HSE06 band edges on the r2SCAN+rVV10 line-up predicts that an orthorhombic (Pca2_1) Hf$_{0.5}$Zr$_{0.5}$O$_{2}$(001) ferroelectric capacitor with Mo(110) electrodes at zero bias (8 cation planes thick, ordered alloy, bcc Mo strained to fit the film, abrupt single-domain model, polarization counted from cubic fluorite, with Ti in place of the metal of the electrode's first plane at its top interface, polarized toward the top interface) (remark: this method missed its lab check; a band edge is near the Fermi level in r2SCAN+rVV10, so carriers may spill into the film; electrons in the film probably pin an interface's barrier) has an E$_{C}$ − E$_{F}$ at the interface that the polarisation points away from of 1.88 eV, a Schottky barrier for electrons Φ$_{Bn}$ (P toward the contact) of 0.73 eV, a hole SBH at the interface on the tail side of the polarization vector of 3.87 eV and a Schottky barrier for holes Φ$_{Bp}$ (P toward the contact) of 5.01 eV.
LDA on r2SCAN+rVV10 geometries predicts that (001)-oriented polar orthorhombic Hf$_{0.5}$Zr$_{0.5}$O$_{2}$ (space group Pca2_1) between short-circuited nitrogen-terminated TiN(111) electrodes (8 cation planes thick, ordered alloy, rock-salt TiN strained to fit the film, abrupt single-domain model, polarization counted from cubic fluorite, with 1/2 O removed for each outermost cation at its top interface, polarized toward the top interface) (remark: the same calculation in HSE06 missed its lab check; an electrode reconstructed) has an E$_{C}$ − E$_{F}$ at the interface that the polarisation points away from of 2.19 eV, a Schottky barrier for electrons Φ$_{Bn}$ (P toward the contact) of 2.38 eV, a hole SBH at the interface on the tail side of the polarization vector of 1.82 eV and a Schottky barrier for holes Φ$_{Bp}$ (P toward the contact) of 1.64 eV.
HSE06 band edges on the r2SCAN+rVV10 line-up gives a wurtzite Al$_{0.67}$Sc$_{0.33}$N (0001) film on a Pt(111) bottom contact and under an Au(111) top contact, electrodes shorted (8 cation planes thick, ordered alloy with zigzag chains of the rarer cation, fcc Pt and fcc Au strained to fit the film, abrupt single-domain model, polarized toward the top interface) (remark: this method missed its lab check) an E$_{C}$ − E$_{F}$ at the interface that the polarisation points away from of 2.10 eV, a Schottky barrier for electrons Φ$_{Bn}$ (P toward the contact) of 1.78 eV, a hole SBH at the interface on the tail side of the polarization vector of 1.99 eV and a Schottky barrier for holes Φ$_{Bp}$ (P toward the contact) of 2.30 eV.
spin-polarized r2SCAN+rVV10 on geometries relaxed without spin predicts that a shorted capacitor of polar (Pca21) ZrO2 (111) between V(111) electrodes (6 cation planes thick, bcc V strained to fit the film, abrupt single-domain model, polarization counted from cubic fluorite) (remark: the same calculation in HSE06 missed its lab check; an electrode reconstructed) has an E$_{C}$ − E$_{F}$ at the interface that the polarisation points away from of 0.80 eV, a Schottky barrier for electrons Φ$_{Bn}$ (P toward the contact) of 1.00 eV, a hole SBH at the interface on the tail side of the polarization vector of 3.56 eV and a Schottky barrier for holes Φ$_{Bp}$ (P toward the contact) of 3.37 eV.
HSE06 band edges on the r2SCAN+rVV10 line-up gives a Pca2_1 Hf$_{0.5}$Zr$_{0.5}$O$_{2}$(001) ferroelectric capacitor with RuAl(110) top and bottom electrodes in short circuit (8 cation planes thick, ordered alloy, CsCl-type RuAl strained to fit the film, abrupt single-domain model, polarization counted from cubic fluorite, with 1/2 O added and 1/2 H added for each outermost cation at its top interface, polarized toward the top interface) (remark: this method missed its lab check) an E$_{C}$ − E$_{F}$ at the interface that the polarisation points away from of 2.05 eV, a Schottky barrier for electrons Φ$_{Bn}$ (P toward the contact) of 2.26 eV, a hole SBH at the interface on the tail side of the polarization vector of 3.71 eV and a Schottky barrier for holes Φ$_{Bp}$ (P toward the contact) of 3.50 eV.
LDA on r2SCAN+rVV10 geometries predicts that (001)-oriented polar orthorhombic Hf$_{0.5}$Zr$_{0.5}$O$_{2}$ (space group Pca2_1) between short-circuited molybdenum-terminated MoN(0001) electrodes (8 cation planes thick, ordered alloy, NiAs-type MoN strained to fit the film, abrupt single-domain model, polarization counted from cubic fluorite) (remark: the same calculation in HSE06 missed its lab check; the electrode is strained by up to 8.1%) has an E$_{C}$ − E$_{F}$ at the interface that the polarisation points away from of 0.98 eV, a Schottky barrier for electrons Φ$_{Bn}$ (P toward the contact) of 1.89 eV, a hole SBH at the interface on the tail side of the polarization vector of 3.02 eV and a Schottky barrier for holes Φ$_{Bp}$ (P toward the contact) of 2.10 eV.
LDA on r2SCAN+rVV10 geometries predicts that (001)-oriented polar orthorhombic HfO$_{2}$ (space group Pca2_1) between short-circuited titanium-terminated TiN(111) electrodes (8 cation planes thick, rock-salt TiN strained to fit the film, abrupt single-domain model, polarization counted from cubic fluorite, with 1/2 O removed and 1/2 F added for each outermost cation at its top interface, polarized away from the top interface) (remark: the same calculation in HSE06 missed its lab check) has an E$_{C}$ − E$_{F}$ at the interface that the polarisation points away from of 1.07 eV, a Schottky barrier for electrons Φ$_{Bn}$ (P toward the contact) of 1.06 eV, a hole SBH at the interface on the tail side of the polarization vector of 3.23 eV and a Schottky barrier for holes Φ$_{Bp}$ (P toward the contact) of 3.24 eV.
RPBE on r2SCAN+rVV10 geometries gives a short-circuited capacitor of tetragonal P4mm BaTiO$_{3}$ (001) between a SrO-terminated SrRuO$_{3}$(001) bottom electrode and a Pd(001) top electrode (17 cation planes thick, ending in TiO2, cubic perovskite SrRuO3 and fcc Pd strained to fit the film, abrupt single-domain model, polarized away from the top interface, reached by spontaneous reversal from the opposite polarity) (remark: the same calculation in HSE06 missed its lab check; sensitive to spin; a band edge is near the Fermi level in r2SCAN+rVV10, so carriers may spill into the film) an E$_{C}$ − E$_{F}$ at the interface that the polarisation points away from of 0.41 eV, a Schottky barrier for electrons Φ$_{Bn}$ (P toward the contact) of 0.07 eV, a hole SBH at the interface on the tail side of the polarization vector of 1.50 eV and a Schottky barrier for holes Φ$_{Bp}$ (P toward the contact) of 1.83 eV.
PBEsol on r2SCAN+rVV10 geometries predicts that an orthorhombic (Pca2_1) HfO$_{2}$(111) ferroelectric capacitor with Ru(0001) electrodes at zero bias (6 cation planes thick, hcp Ru strained to fit the film, abrupt single-domain model, polarization counted from cubic fluorite, with 1/2 O added and 1/2 H added for each outermost cation at its top interface, polarized toward the top interface) (remark: the same calculation in HSE06 missed its lab check) has an E$_{C}$ − E$_{F}$ at the interface that the polarisation points away from of 1.87 eV, a Schottky barrier for electrons Φ$_{Bn}$ (P toward the contact) of 2.05 eV, a hole SBH at the interface on the tail side of the polarization vector of 2.52 eV and a Schottky barrier for holes Φ$_{Bp}$ (P toward the contact) of 2.34 eV.
RPBE on r2SCAN+rVV10 geometries predicts that an orthorhombic (Pca2_1) Hf$_{0.5}$Zr$_{0.5}$O$_{2}$(111) ferroelectric capacitor with Ru(0001) electrodes at zero bias (6 cation planes thick, ordered alloy, hcp Ru strained to fit the film, abrupt single-domain model, polarization counted from cubic fluorite, with V in place of all the outermost cations and 1/2 O added for each outermost cation at its top interface, polarized away from the top interface) (remark: the same calculation in HSE06 missed its lab check; sensitive to spin) has an E$_{C}$ − E$_{F}$ at the interface that the polarisation points away from of 1.87 eV, a Schottky barrier for electrons Φ$_{Bn}$ (P toward the contact) of 1.86 eV, a hole SBH at the interface on the tail side of the polarization vector of 2.21 eV and a Schottky barrier for holes Φ$_{Bp}$ (P toward the contact) of 2.22 eV.
spin-polarized r2SCAN+rVV10 on geometries relaxed without spin gives a short-circuited capacitor of tetragonal P4mm KNbO$_{3}$(001) with Ru-terminated RuAl(001) electrodes (16 cation planes thick, ending in NbO2 below and KO above, CsCl-type RuAl strained to fit the film, abrupt single-domain model, polarized away from the top interface) (remark: the same calculation in HSE06 missed its lab check; the electrode is strained by up to 5.8%; sensitive to the k-mesh; carriers spilled into the film in r2SCAN+rVV10, so barriers and fields reflect a pinned band edge, not the interface) an E$_{C}$ − E$_{F}$ at the interface that the polarisation points away from of 0.10 eV, a Schottky barrier for electrons Φ$_{Bn}$ (P toward the contact) of -0.37 eV, a hole SBH at the interface on the tail side of the polarization vector of 1.88 eV and a Schottky barrier for holes Φ$_{Bp}$ (P toward the contact) of 2.35 eV.
r2SCAN+rVV10 gives a shorted capacitor of wurtzite Al0.86B0.14N (0001) between N-ended NbN(111) electrodes (8 cation planes thick, ordered alloy with zigzag chains of the rarer cation, rock-salt NbN strained to fit the film, single domain) (remark: the same calculation in HSE06 missed its lab check; an electrode reconstructed; an interface reacted) an E$_{C}$ − E$_{F}$ at the interface that the polarisation points away from of 3.45 eV, a Schottky barrier for electrons Φ$_{Bn}$ (P toward the contact) of 2.50 eV, a hole SBH at the interface on the tail side of the polarization vector of 1.22 eV and a Schottky barrier for holes Φ$_{Bp}$ (P toward the contact) of 2.17 eV.
RPBE on r2SCAN+rVV10 geometries predicts that an orthorhombic (Pca2_1) ZrO$_{2}$(001) ferroelectric capacitor with Mo(110) electrodes at zero bias (8 cation planes thick, bcc Mo strained to fit the film, abrupt single-domain model, polarization counted from cubic fluorite, with 1/2 O added for each outermost cation at its top interface, polarized toward the top interface) (remark: the same calculation in HSE06 missed its lab check) has an E$_{C}$ − E$_{F}$ at the interface that the polarisation points away from of 1.23 eV, a Schottky barrier for electrons Φ$_{Bn}$ (P toward the contact) of 1.21 eV, a hole SBH at the interface on the tail side of the polarization vector of 2.72 eV and a Schottky barrier for holes Φ$_{Bp}$ (P toward the contact) of 2.74 eV.
spin-polarized r2SCAN+rVV10 on geometries relaxed without spin predicts that a shorted capacitor of polar (Pca21) Hf0.5Zr0.5O2 (001) on Ti-ended TiN(111) and under Nb-ended NbN(111) (8 cation planes thick, ordered alloy, rock-salt TiN and rock-salt NbN strained to fit the film, abrupt single-domain model, polarization counted from cubic fluorite, polarized toward the top interface) (remark: the same calculation in HSE06 missed its lab check; an electrode reconstructed; electrons in the film probably pin an interface's barrier) has an E$_{C}$ − E$_{F}$ at the interface that the polarisation points away from of 0.82 eV, a Schottky barrier for electrons Φ$_{Bn}$ (P toward the contact) of 0.33 eV, a hole SBH at the interface on the tail side of the polarization vector of 3.77 eV and a Schottky barrier for holes Φ$_{Bp}$ (P toward the contact) of 4.26 eV.
PBEsol with a finer k-mesh on r2SCAN+rVV10 geometries predicts that a short-circuited bottom SrRuO$_{3}$(001) (SrO-terminated) / tetragonal P4mm BaTiO$_{3}$(001) / top SrVO$_{3}$(001) (SrO-terminated) capacitor (17 cation planes thick, ending in TiO2, cubic perovskite SrRuO3 and cubic perovskite SrVO3 strained to fit the film, abrupt single-domain model, polarized away from the top interface) (remark: the same calculation in HSE06 missed its lab check; sensitive to spin; a band edge is near the Fermi level in r2SCAN+rVV10, so carriers may spill into the film) has an E$_{C}$ − E$_{F}$ at the interface that the polarisation points away from of 0.44 eV, a Schottky barrier for electrons Φ$_{Bn}$ (P toward the contact) of 0.05 eV, a hole SBH at the interface on the tail side of the polarization vector of 1.38 eV and a Schottky barrier for holes Φ$_{Bp}$ (P toward the contact) of 1.77 eV.
PBEsol on r2SCAN+rVV10 geometries gives a short-circuited MoN(0001)/Al$_{0.86}$B$_{0.14}$N(0001)/MoN(0001) capacitor with a wurtzite film and Mo-terminated electrodes (8 cation planes thick, ordered alloy with zigzag chains of the rarer cation, NiAs-type MoN strained to fit the film, single domain) (remark: the same calculation in HSE06 missed its lab check; the electrode is strained by up to 6.4%; an interface reacted) an E$_{C}$ − E$_{F}$ at the interface that the polarisation points away from of 1.97 eV, a Schottky barrier for electrons Φ$_{Bn}$ (P toward the contact) of 2.15 eV, a hole SBH at the interface on the tail side of the polarization vector of 2.45 eV and a Schottky barrier for holes Φ$_{Bp}$ (P toward the contact) of 2.27 eV.